Computed values

When NiSi(010) (Pnma, b < a and b < c) with 21.3 F atoms per nm² adsorbed on the clean surface (1.13 nm² cell) is calculated with r²SCAN+rVV10 (remark: a rebuilt layer, which a real surface needn't reach; the starting surface has a lower form), the mean Bader charge before the modification (lifted surface Si bonded to 4 F of the added atoms) is 0.29 e and the mean Bader charge after the modification (lifted surface Si bonded to 4 F of the added atoms) is 3.40 e.

When the hydroxylated MgO(111) surface (13.1 bridging OH per nm²) after substitution of 9.8 OH per nm² with Cl (0.92 nm² cell) is calculated with r²SCAN+rVV10 (remark: a rebuilt layer, which a real surface needn't reach), the mean Bader charge before the modification (lifted surface Mg bonded to 3 Cl of the added atoms) is 1.75 e, the mean Bader charge after the modification (lifted surface Mg bonded to 3 Cl of the added atoms) is 1.73 e, the mean length of the intact back bonds to O before the modification (lifted surface Mg bonded to 3 Cl of the added atoms) is 2.015 Å and the mean length of the intact back bonds to O after the modification (lifted surface Mg bonded to 3 Cl of the added atoms) is 1.928 Å.

When restructured a-Si3N4 bearing F and NH, with 1.7 HF nm⁻² adsorbed (1.16 nm² cell) is calculated with r²SCAN+rVV10 (remark: a rebuilt layer, which a real surface needn't reach; one patch of a glass that a learned potential made), the mean Bader charge before the modification (surface N bonded to 1 H of the added atoms) is -2.20 e, the mean Bader charge after the modification (surface N bonded to 1 H of the added atoms) is -1.79 e, the mean length of the intact back bonds to Si before the modification (surface N bonded to 1 H of the added atoms) is 1.746 Å and the mean length of the intact back bonds to Si after the modification (surface N bonded to 1 H of the added atoms) is 1.713 Å.

When the half-monolayer (2×1)-O structure on W(110), with O in threefold-coordinated hollows, after adsorbing F at an areal density of 10.6 × 10¹⁴ cm⁻² (1.13 nm² cell) is calculated with r²SCAN+rVV10 (remark: a rebuilt layer, which a real surface needn't reach), the mean Bader charge before the modification (surface W bonded to 1 F of the added atoms) is 0.53 e, the mean Bader charge after the modification (surface W bonded to 1 F of the added atoms) is 0.87 e, the mean length of the intact back bonds to O, W before the modification (surface W bonded to 1 F of the added atoms) is 2.591 Å and the mean length of the intact back bonds to O, W after the modification (surface W bonded to 1 F of the added atoms) is 2.590 Å.